Calculated properties

DFT (PBEsol) run on Zr3TiN4 (R-3m), (0001)-plane biaxial strain: -3% finished: computed band gap = 0.00 eV
RPBE run on CdGeNAs (P3m1) finished: volume = 21.0 Å³/atom
PET-OMat-S (machine-learned potential) run on TiBrCl (P4/nmm) finished: energy of formation = -1.10 eV/atom
DFT (PBEsol) run on Fe2Co3Cu3 (P4mm) finished: volume = 11.0 Å³/atom
DFT (PBEsol) run on AlGeSiO6 (P2) (remark: doubtful: it includes the strain energy of another functional's geometry) finished: energy of formation = -2.07 eV/atom
DFT (r2SCAN) run on Sn2GeSiO8 (R3m) finished: energy of formation = -1.83 eV/atom
DFT (r2SCAN) run on V2NbN3 (P-6) finished: volume = 10.1 Å³/atom
rSCAN run on SnCSi6 (P-42m), +0.75% uniaxial strain along [001] finished: volume = 18.7 Å³/atom
DFT (PBE) run on Ba2ZrPbO6 (Pmmm), same cell size and shape as Ba2ZrTiO6 finished: mean electron mass = 0.24 m_e
PW91 run on KAgCl2 (P-3m1) finished: bulk modulus = 29 GPa
DFT-LDA run on BN, sheet finished: ionization energy = 6.08 eV
revPBE run on Ru3Co4Ni (Amm2), same cell size and shape as Fe3Co4Ni finished: net moment = 0.60 μB/atom
DFT (PBE) run on SnZrO3 (P4mm) finished: mean electron mass = 0.35 m_e
DFT (PBEsol) run on KNaNiF4 (I4mm) finished: net moment = 0.29 μB/atom
LAK run on TiSi (Cmmm), +3% biaxial strain in the (001) plane (remark: doubtful) finished: energy relative to the unstrained cell = 16.88 meV/atom
PBE+D3(BJ) run on BiSb5Te9 (Cm), (001)-plane biaxial strain: +1.2% finished: lattice constant a = 22.58 Å, lattice constant b = 4.342 Å, lattice constant c = 11.05 Å, density = 6.762 g/cm³, mean distance to the nearest neighbour = 3.046 Å, shortest distance from Te to its first shell of neighbours = 3.002 Å